{"formula": "lithium tantalate", "sg": "No. 99", "xc": "r2SCAN meta-GGA", "spontaneous polarization Ps [μC cm⁻²]": 27.7, "upper limit of the energy barrier to polarisation reversal [meV per atom]": 34.2, "polar double-well depth (upper bound) [meV per atom]": 34.2, "ideal polarisation reversal field (upper limit) [MV/cm]": 27.0, "excess energy of the non-polar reference phase over the polar crystal [meV per atom]": 34.2, "experiment": "LiTaO3 (lithium niobate type): spontaneous polarisation 50 μC/cm²"}
{"formula": "InTiF5", "sg": "No. 71", "xc": "r2SCAN+U", "spontaneous polarization Ps [μC cm⁻²]": 0.0}
{"formula": "Zn5SeS4", "sg": "No. 156", "xc": "r2SCAN meta-GGA", "spontaneous polarization Ps [μC cm⁻²]": 62.3, "upper limit of the energy barrier to polarisation reversal [meV per atom]": 165, "polar double-well depth (upper bound) [meV per atom]": 165, "ideal polarisation reversal field (upper limit) [MV/cm]": 50.6, "excess energy of the non-polar reference phase over the polar crystal [meV per atom]": 165}
{"formula": "InGa3N4", "sg": "No. 156", "xc": "r2SCAN meta-GGA", "spontaneous polarization Ps [μC cm⁻²]": 130, "upper limit of the energy barrier to polarisation reversal [meV per atom]": 258, "polar double-well depth (upper bound) [meV per atom]": 258, "ideal polarisation reversal field (upper limit) [MV/cm]": 47.0, "excess energy of the non-polar reference phase over the polar crystal [meV per atom]": 258}
{"formula": "Gd4Al4O11", "sg": "No. 1", "xc": "r2SCAN meta-GGA", "spontaneous polarization Ps [μC cm⁻²]": 1.2, "upper limit of the energy barrier to polarisation reversal [meV per atom]": 48.4, "polar double-well depth (upper bound) [meV per atom]": 48.4, "ideal polarisation reversal field (upper limit) [MV/cm]": 1964, "excess energy of the non-polar reference phase over the polar crystal [meV per atom]": 48.4}
{"formula": "α-tin(II) selenide", "xc": "r2SCAN+rVV10", "spontaneous polarization Ps [μC cm⁻²]": 0.0}
{"formula": "BaO", "sg": "P63/mmc", "xc": "r2SCAN+rVV10", "spontaneous polarization Ps [μC cm⁻²]": 0.0}
{"formula": "Mg2AlTaN4", "sg": "No. 31", "xc": "r2SCAN meta-GGA", "spontaneous polarization Ps [μC cm⁻²]": 114, "upper limit of the energy barrier to polarisation reversal [meV per atom]": 35.6, "polar double-well depth (upper bound) [meV per atom]": 29.9, "ideal polarisation reversal field (upper limit) [MV/cm]": 15.1, "excess energy of the non-polar reference phase over the polar crystal [meV per atom]": 29.9}
{"formula": "Ba3SrTi4O12", "sg": "No. 107", "xc": "r2SCAN meta-GGA", "spontaneous polarization Ps [μC cm⁻²]": 37.0, "upper limit of the energy barrier to polarisation reversal [meV per atom]": 4.0, "polar double-well depth (upper bound) [meV per atom]": 4.0, "ideal polarisation reversal field (upper limit) [MV/cm]": 2.1, "excess energy of the non-polar reference phase over the polar crystal [meV per atom]": 4.0}
{"formula": "Ba2AgN", "sg": "No. 160", "xc": "r2SCAN+rVV10", "spontaneous polarization Ps [μC cm⁻²]": 2.2, "upper limit of the energy barrier to polarisation reversal [meV per atom]": 25.9, "polar double-well depth (upper bound) [meV per atom]": 1.3, "excess energy of the non-polar reference phase over the polar crystal [meV per atom]": 1.3}
{"formula": "SrNb2V2O11", "sg": "No. 8", "xc": "r2SCAN meta-GGA", "spontaneous polarization Ps [μC cm⁻²]": 6.6, "upper limit of the energy barrier to polarisation reversal [meV per atom]": 6.6, "polar double-well depth (upper bound) [meV per atom]": 6.6, "ideal polarisation reversal field (upper limit) [MV/cm]": 16.6, "excess energy of the non-polar reference phase over the polar crystal [meV per atom]": 6.6}
{"formula": "BiGaO3", "sg": "No. 161", "xc": "r2SCAN meta-GGA", "spontaneous polarization Ps [μC cm⁻²]": 103, "upper limit of the energy barrier to polarisation reversal [meV per atom]": 53.7, "polar double-well depth (upper bound) [meV per atom]": 53.7, "ideal polarisation reversal field (upper limit) [MV/cm]": 10.5, "excess energy of the non-polar reference phase over the polar crystal [meV per atom]": 53.7}